Computed values

Formula  Case  Functional  Remark  Fermi level position above the In0.5Ga0.5As VBM where the stable charge state changes between -1 and -2 [eV]
As vacancy close to the interface between Al2O3 and the cation-terminated (001) surface of In0.5Ga0.5As  depth 7.9 Å into In0.5Ga0.5As from interface 1 (top cation-terminated In0.5Ga0.5As(001)/Al2O3 interface), bonded to 2 Ga and 2 In  TASK  one site in one model; one charge is only metastable; not converged with the cell's size; the same calculation in HSE06 missed its lab check  1.06